Simulation summary

With transition-state theory on rev-vdW-DF2//r2SCAN+rVV10, we obtain for the reaction Hf(NEtMe)4 → HfC12H32N4(H)* (in which the surface's O-H bond parts, with what it took from the surface in brackets; Hf(NEtMe)4 = tetrakis(ethylmethylamido)hafnium) at a full inhibitor layer of trimethoxy(propyl)silane (bound by Si(nPr)(OMe)3 + H* → SiC5H13O2* + CH4O; 2.5 per nm²), less one molecule per cell, on amorphous HfO2 surface bearing 6.7 OH groups per nm² (10 Pa gas pressure, 1.19 nm² cell) (remark: not checked against measurements; crowded by its periodic images; one patch of a glass that a learned potential made; with estimated vibrations) an Arrhenius activation energy of the reaction from the adsorbed state at 250 °C of 0.51 eV and a log10 of the site-normalized forward reaction rate in s⁻¹ at 250 °C, treating the reaction as irreversible of -2.9.

With transition-state theory on r2SCAN+rVV10, we obtain for the reaction [C11H19O2]* + Ru(tmm)(CO)3 → [C11H19O2]Ru(tmm)(CO)2* + CO (Ru(tmm)(CO)3 = tricarbonyl(trimethylenemethane)ruthenium) at a full inhibitor layer of 2,2,6,6-tetramethyl-3,5-heptanedione (enol) (bound by Hthd → C11H19O2* + ½ H2; 1.7 per nm²), less one molecule per cell, on TiN (100), bare (10 Pa gas pressure, 1.78 nm² cell) (remark: not checked against measurements; a lower path may exist; a structure isn't fully relaxed; from a constrained structure, not a true saddle; its electronic state is in doubt; with estimated vibrations) an Arrhenius activation energy of the reaction from the adsorbed state at 250 °C of 3.98 eV, a lg(A/s⁻¹) for the forward reaction of the adsorbed reactant, T = 250 °C of 13.1, a log10 k_fwd (k_fwd in s⁻¹, adsorbed reactant) at 250 °C of -25.3 and a base-10 logarithm of the reactive sticking coefficient, 250 °C of -30.4.

With transition-state theory on optB88-vdW//r2SCAN+rVV10, we obtain for the reaction Ru(EtCp)2 → C14H17Ru* + H* (by C-H scission; Ru(EtCp)2 = bis(ethylcyclopentadienyl)ruthenium) at a full inhibitor layer of imidazole (bound by imidazole → C3H3N2* + ½ H2; 6.1 per nm²), less one molecule per cell, on pristine Cu(111) (10 Pa gas pressure, 1.48 nm² cell) (remark: not checked against measurements; with estimated vibrations) an Arrhenius activation energy of the reaction from the adsorbed state at 250 °C of 2.11 eV, a log10 k_fwd (k_fwd in s⁻¹, adsorbed reactant) at 250 °C of -6.4, a log10(k_rev/s⁻¹) at 250 °C of 4.6 and a base-10 logarithm of the reactive sticking coefficient, 250 °C of -17.4.

With transition-state theory on rev-vdW-DF2//r2SCAN+rVV10, we obtain for the reaction Hf(NMe2)4 → C8H23HfN4* + H* (by C-H scission; Hf(NMe2)4 = tetrakis(dimethylamido)hafnium) at a full inhibitor layer of CF3C2H4SH (bound by CF3C2H4SH → C3H4SF3* + ½ H2; 5.7 per nm²), less one molecule per cell, on bare Ru(0001) (1.57 nm² cell, gas at 10 Pa) (remark: not checked against measurements; an unconfirmed saddle; the reference layer relaxed to a lower form; with estimated vibrations) an Arrhenius activation energy of the reaction from the adsorbed state at 250 °C of 1.79 eV, a log10 k_fwd (k_fwd in s⁻¹, adsorbed reactant) at 250 °C of -8.6 and a base-10 logarithm of the reactive sticking coefficient, 250 °C of -24.7.